formula & system & functional & remark & result \\
\hline
single Mo adatom at a close-packed step of Nb(110) & - & transition-state theory on PBEsol & the same calculation in r2SCAN+rVV10 missed its lab check on barriers; the adatom is metastable, as it's lower once it enters or rearranges the surface & intralayer hop rate per path on the terrace, 25 °C 1.1e+06 s⁻¹; intralayer hop rate per path on the terrace, 100 °C 1.9e+07 s⁻¹; intralayer hop rate per path on the terrace, 250 °C 4.9e+08 s⁻¹; intralayer hop rate per path on the terrace, 400 °C 3e+09 s⁻¹ \\
zinc-blende ZnTe & Sn(Zn), lowest-energy configuration for each charge state & HSE06 & not checked against measurements & variation in defect formation energy with Fermi level at the top of the valence band, charge state +1, isotropic volume change of -1.5% 116 meV; variation in defect formation energy with Fermi level at the top of the valence band, charge state +1, isotropic volume change of +1.5% -111 meV; ΔE_form (-2% biaxial strain, (001) plane, q = +1, E_F at VBM) 196 meV; ΔE_form (+2% biaxial strain, (001) plane, q = +1, E_F at VBM) -46 meV; strain-induced shift in formation energy for charge state q = +1 with E_F at the valence band maximum, uniaxial stress along [110], ε = -1% 81 meV; strain-induced shift in formation energy for charge state q = +1 with E_F at the valence band maximum, uniaxial stress along [110], ε = +1% -12 meV \\